Computed values

With HSE, we obtain for a neutral Se vacancy (site 2 of 3) in Pb5SnSe6 (space group P-3m1) (36-atom cell) (remark: doubtful) a theoretical largest energy gap near the Fermi level of 0.374 eV. Calculations on Na substituting for Bi (6-fold site) in laitakarite (Bi4Se3) (space group R-3m) (1 in 16) with DFT-LDA (remark: doubtful: it includes the strain energy of another functional's geometry) yield an energy of substitution of -1.09 eV. With r²SCAN, we obtain for a neutral missing Ba atom (site 2 of 2) in Ba3Fe2SnO9 (space group P4/mmm, no. 123) (30-atom cell, from the pure elements) an E_form of 9.82 eV. With GGA-PBEsol, we obtain for SrRhAs (space group P63/mmc, no. 194) a lowest ω_opt(Γ) (< 0 if imaginary) of 62.30 cm-1. Calculations on ordered Ge5Sn1.5Si0.5C (space group Cm, no. 8) with r²SCAN yield a volume per atom of 21.5 Å^3/atom. With r2SCAN+rVV10, we obtain for a neutral Cu interstitial defect in BaFeS2O8 (space group P-3, no. 147) (36-atom cell) a net spin magnetisation per cell of 11 Bohr magnetons and a largest on-site spin moment of 3.325 Bohr magnetons. Calculations on Ca2Ti2SnO8(1 0 0) (space group C2/m, no. 12) (10.4 Å film) with GGA-PBEsol yield a surface energy σ of 0.99 J/m². With PET-MAD-S 1.6 (machine-learned potential), we obtain for Cs2SrSn2Se4 (space group C2/m, no. 12) a compression modulus of 20 GPa.